Simulation summary

## clean (100) surface of germanium with p(2×2) ordering of buckled dimers, surface Ge atom (bonded to 3 Ge, and to Hf of the adsorbate; 0.3 Å below the adsorbate-free surface's top heavy atom) beside the adsorbed product of the step HfCl4 → HfCl3* + Cl*, surface coverage 0.78 nm⁻²
HSE06 ΔSCF on r2SCAN+rVV10 geometries results
remark: its lab check passed, but had no case like this; a 3p hole stands in for the 3d one; the product may have lower forms
Ge 3d5/2 binding energy (referenced to the vacuum level of the adsorbate-free surface, calibrated to one measured line): 33.57 eV
Ge 3d5/2 binding energy shift relative to the substrate peak: -0.25 eV

## InP (indium phosphide), oxygen interstitial, ground-state structure at each charge state q
HSE results
minimum principal component of the elastic dipole tensor for q = 0 (positive = expansive): 3.0 eV
P2 (q = 0), elastic dipole tensor eigenvalue with P1 ≤ P2 ≤ P3 (positive for expansion): 3.2 eV
maximum eigenvalue of the elastic dipole tensor Pij for q = 0 (positive = expansive): 12.2 eV

## dipolar dissociation (DD) channel e⁻ + SiF2(NH3) → F⁻ + [SiF(NH3)]⁺ + e⁻ (gas phase)
ωB97M-V//ωB97X-D3(BJ) results
remark: not checked against measurements
thermochemical reaction threshold ΔE(0 K): 8.99 eV

## wurtzite ZnO with Sr on 33.3% of the cation sites, stress-free, one quasi-random Zn32Sr16O48 cell, single domain
DFT-LDA results
remark: the same calculation in r2SCAN+rVV10 missed its lab check; linear only in small strains
film piezoelectric modulus d33,f under substrate clamping, along c: 10.82 pm/V

## a-InGaZnO4 cooled at a rate of 3 × 10¹² K/s, O atom (neighbours Ga at 1.85 Å (which has 4 O), Ga at 1.88 Å (5 O), Zn at 1.94 Å (4 O)), no defects, quench #1
LAK ΔSCF on r2SCAN geometries results
remark: not checked against measurements; a learned potential made the glass
EB(O 1s) − ⟨EB(O 1s, defect-free film)⟩: 0.56 eV

## free-standing 2H-WS2 monolayer with Os at the W site
dielectric-dependent range-separated hybrid r2SCAN results
remark: such values missed their lab check
(2+/+) thermodynamic transition level above the valence band edge: 0.39 eV
(2+/+) thermodynamic transition level below the conduction band edge: 2.54 eV
ε(+2/+1) − E_vac: -6.04 eV
(+/0) thermodynamic transition level above the valence band edge: 1.26 eV
(+/0) thermodynamic transition level below the conduction band edge: 1.67 eV
ε(+1/0) − E_vac: -5.17 eV

## macedonite (PTO), hydrogen interstitial
HSE results
remark: a lower state may be missing; a charge may not be stable
ZPL position for hole capture by a center of charge 0: 2.77 eV
reorganization energy for hole capture by the q = 0 defect: 0.92 eV
average vibrational quantum for hole capture by a center of charge 0: 80 meV
Huang–Rhys factor S (lower bound, hole capture, q = 0): 11.5
classical barrier for nonradiative hole capture in charge state 0: 0.92 eV
peak emission energy Eem for hole capture at charge 0 (if radiative): 1.84 eV

## CHC(ads) → C2(ads) + H(ads) on Ru(0001) at a CN precoverage of 3.9 nm⁻², simulation cell of 1.02 nm² in the surface plane
RPBE//rev-vdW-DF2 results
remark: not checked against measurements
reaction energy E_rxn, non-interacting separate adsorbates: 0.85 eV

## an O vacancy with added N near the interface of amorphous Al2O3 on amorphous In3GaZn2O8, 0.4 Å into the amorphous Al2O3 from interface 2
HSE results
remark: one site in one model
total spin moment in charge state 0: 1 μB
nearest-neighbour distance of the N atom (N–Al), q = 0: 1.841 Å
IAO-based partial atomic charge on N at total charge 0: -0.73 e
maximum Hirshfeld spin moment on a single atom (N), charge state 0: 0.75 μB

## hydroxylated (0001) surface of α-Al2O3 at a bridging OH coverage of 15.3 nm⁻², band of the O-H stretch of hydrogen-bonded OH bonded to two Al (one mode per cell) at the reacting site before the step O-H* + SiMe3(NMe2) → O-SiMe3* + HNMe2, lateral cell size 1.4 nm²
r2SCAN+rVV10 results
remark: not checked against measurements
IIR per cell (E ⊥ surface): 0.3 km/mol

## TiN(111) with a mixed O/OH termination (O:OH = 2:1) filling all sites of the next N layer, Ti atom (bonded to 4 Cl, and to O of the surface) of intact adsorbed TiCl4, surface coverage 1.08 nm⁻²
r2SCAN+rVV10 results
remark: an idealized termination
shortest Ti-Cl bond distance: 2.24 Å
d_max(Ti–Cl): 2.32 Å
r(Ti_ads–O_surf): 1.90 Å
vertical offset Δz from the highest non-H atom of the pre-adsorption surface: 2.1 Å

## SiH2F* → SiHF* + H* step on the Ni-terminated δ-Ni2Si(100) slab (axes b < a < c)
optB88-vdW//rev-vdW-DF2 results
remark: the same calculation in rev-vdW-DF2 missed its lab check
intrinsic activation energy of the surface step, from the adsorbed reactant: 0.35 eV